Calculated properties

K2Li2Te5 (Cmcm), gap: own, wavelength: 248, period: 100, width: 30, height: 150; r2SCAN+rVV10, with independent particles; film's refractive index n at 248 nm 2.69; film's extinction coefficient k at 248 nm 1.27
cubic germanium telluride, gap: own, wavelength: 248, period: 100, width: 30, height: 150; r2SCAN+rVV10, with independent particles; film's refractive index n at 248 nm 0.33; film's extinction coefficient k at 248 nm 1.97
B6InLa4Ni2 (R-3m), gap: HSE06, wavelength: 248, period: 100, width: 30, height: 150; PBEsol, with independent particles; film's refractive index n at 248 nm 1.77; film's extinction coefficient k at 248 nm 2.38
C4Hf3Zr (Pm-3m), gap: HSE06, wavelength: 248, period: 100, width: 30, height: 150; PBEsol, with independent particles; film's refractive index n at 248 nm 2.52; film's extinction coefficient k at 248 nm 1.92